1. diamond cubic Si in Fd-3m, N on Si's site next to interstitial O, net spin 1 μB at charge 0 and 0 μB at charge -1: HSE06 hybrid DFT (remark: such barriers missed their lab check, and real ones can be far lower) classical electron capture barrier at charge 0 from the configuration coordinate diagram 0.00 eV, Marcus barrier height for electron trapping at the defect with charge 0 0.01 eV, Marcus-theory energy barrier to hole capture, initial charge -1 0.52 eV
2. zinc-blende GaAs in F-43m, Ag on Ga's site, net spin 1 μB at charge -1 and 0 μB at charge -2: HSE06 hybrid DFT (remark: from an extrapolated curve; such barriers missed their lab check, and real ones can be far lower) height of the crossing point above the initial-state minimum in the configuration coordinate diagram, hole capture at q = -2 0.63 eV
3. monoclinic zirconia, Ir substituting for Zr (IrZr), net spin 1 μB at charge 0 and 0 μB at charge -1: DD-r²SCAN (remark: such barriers missed their lab check, and real ones can be far lower) classical electron capture barrier at charge 0 from the configuration coordinate diagram 1.53 eV, Marcus barrier height for electron trapping at the defect with charge 0 1.44 eV
4. zincite (zinc oxide), N-vacancy pair (NO–VZn), net spin 2 μB at charge -1 and 1 μB at charge -2: HISS (remark: one charge is never the lowest (negative U); from an extrapolated curve; such barriers missed their lab check, and real ones can be far lower) height of the crossing point above the initial-state minimum in the configuration coordinate diagram, hole capture at q = -2 0.52 eV